Simulation summary

According to PBEsol, tetragonal InAl2P3 (#119) has a mean electron effective mass of 0.33 m_e.